[HSE06 hybrid DFT] In1.792Ga0.208O3 (R-3c), disordered solid solution: computed electronic band gap = 2.78 eV
[DD-RSH-CAM] BiNbO4 (P-1), hydrogen interstitial: ε(0/+) − Ev = 3.42 eV, Ec − ε(0/+) = 1.03 eV, ε(-/0) − Ev = 4.13 eV, Ec − ε(-/0) = 0.32 eV
[r2SCAN with HSE06 band edges] Mg8B5N10I (Imma), magnesium monovacancy, atomic position 8i: 0.2, 0.25, 0.03: no-phonon line energy for electron trapping by the defect in charge state -1 = 1.62 eV, relaxation energy for electron capture in charge state -1 = 0.63 eV, ⟨ħω⟩ (e⁻ capture, initial q = -1) = 111 meV, lower-bound estimate of the Huang–Rhys parameter S for electron trapping in charge state -1 = 5.6, classical barrier for nonradiative electron capture in the -1 charge state = 0.40 eV, Eem (radiative e⁻ capture, initial charge -1) = 1.00 eV
[r2SCAN+U] Ba3Mn2O8(0001) slab (R-3m), top layer Ba, then 3 O: computed Eg,surf = 1.88 eV